r2SCAN gives CdCu2SiTeS3 (Cm) (remark: signs depend on the cell's orientation) a Pockels tensor component r51 of -2.82 pm/V, a Pockels tensor component r13 of -2.05 pm/V, a Pockels tensor component r11 of -1.62 pm/V, a Pockels tensor component r31 of -1.19 pm/V, a Pockels tensor component r53 of -1.14 pm/V and a Pockels tensor component r33 of -0.70 pm/V. r2SCAN and r2SCAN+rVV10 predicts that AlAgTeSe (Cc) has a highest polar longitudinal optical phonon frequency of 369 1/cm. r2SCAN predicts that ordered Mg0.5Zn0.5O (Pmc21) has a hole Fröhlich mass of 3.9 mₑ and a me* (Fröhlich model) of 0.31 mₑ. r2SCAN gives GaZn2PN4 (I-4) (at 300 K) a frequency at 50% cumulative lattice thermal conductivity for 100 nm grains of 108 1/cm and a frequency at 90% cumulative lattice thermal conductivity for 100 nm grains of 183 1/cm. r2SCAN predicts that La3BeScS7 (lanthanum beryllium scandium sulfide) (P63) has a heat capacity per unit mass at constant volume and 298 K of 0.387 J/g·K. r2SCAN gives La6NbO12 (lanthanum niobium oxide) (R-3) a vibrational Helmholtz free energy at 50 K of 48 meV atom⁻¹, a vibrational Helmholtz free energy at 100 K of 45 meV atom⁻¹, a vibrational Helmholtz free energy at 200 K of 32 meV atom⁻¹, a vibrational Helmholtz free energy at 298 K of 10 meV atom⁻¹, a vibrational Helmholtz free energy at 600 K of -98 meV atom⁻¹ and a vibrational Helmholtz free energy at 1000 K of -298 meV atom⁻¹. r2SCAN+U and HSE06 predicts that VZrSi2O7 (C2) has an electronic contribution to the dielectric constant of 3.31, a phonon contribution to the static permittivity of 5.75, an optical refractive index of 1.82, a birefringence of 0.065, a R (below Eg) of 0.084 and an electronic polarizability of 13.4 Å³ per formula unit. PBEsol + spin-orbit coupling predicts that the Sr-Pb compound Sr2Pb3 (P4/mbm) has an electrical resistivity at 300 K of 86 uOhm cm. r2SCAN predicts that Mg2ZnAs2 (magnesium zinc arsenide) (P3m1) has an energy above the hull (EAH) of 9 meV atom⁻¹, a cohesive energy of 2.73 eV per atom and a mass density of 4.38 g/cc. r2SCAN gives ZnBe2Se3 (zinc beryllium selenide) (Cc) a strongest IR peak position of 461 1/cm, an intensity of the strongest infrared line of 546 km/mol, a total IR intensity of 2398 km/mol and a highest polar longitudinal optical phonon frequency of 541 1/cm. r2SCAN+U predicts that Mg2FeIrO6 (magnesium iron iridium oxide) (R3) (remark: without LO-TO splitting) has a maximum zone-center phonon frequency (no LO-TO splitting) of 707 1/cm. HSE06 + spin-orbit coupling predicts that n-type carriers in BaZnCl4 (barium zinc chloride) (Pbcn) has a Seebeck coefficient S at T = 600 K and doping concentration 1e+18 cm⁻³ of -486 μV K⁻¹, a Seebeck coefficient S at T = 600 K and doping concentration 1e+19 cm⁻³ of -291 μV K⁻¹, a Seebeck coefficient S at T = 600 K and doping concentration 1e+20 cm⁻³ of -123 μV K⁻¹ and a Seebeck coefficient S at T = 600 K and doping concentration 1e+21 cm⁻³ of -60 μV K⁻¹.